First-principles data

Crystal & Symmetry & Functional & Theoretical smallest direct gap [eV] & Median energy of the optical transitions [eV] \\
\hline
sodium aluminum tungsten oxide (NaAlW₂O₈) & P-3m1, No. 164 & HSE06 hybrid DFT & 6.299 & 10.43 \\